Ag5Li3 (P4/mmm), +0.5% biaxial strain in the (110) plane / HSE06 hybrid DFT / density of states within about 0.2 eV of the Fermi level: 0.282 states/eV per atom
RbSrSb (P63/mmc), on the lattice of KSrSb / DFT (PBEsol) / elastic constant C33: 45.79 GPa / elastic constant C44: 23.37 GPa / Poisson's ratio (Hill average): 0.228 / longitudinal speed of sound in a polycrystal: 3.506 km/s / transverse speed of sound in a polycrystal: 2.081 km/s / elastic Debye temperature: 211.5 K